With HSE06, we obtain for near-interfacial V_O defect with one N atom added, a-SiO2 on a-InGaZnO4, model #2 (at a depth of 0.5 Å in amorphous InGaZnO4 from interface 1) (remark: one site in one model; a metastable level; the glass itself may hold the carrier; includes a wider rearrangement of the stack; this method missed its lab check) a (+1/0) charge transition level above the a-InGaZnO4 VBM of 0.59 eV.